Simulation summary

Sn3Te [P4/mmm], I substituting for Te, 1 in 8 by DFT (PBEsol) => ΔE_sub 0.15 eV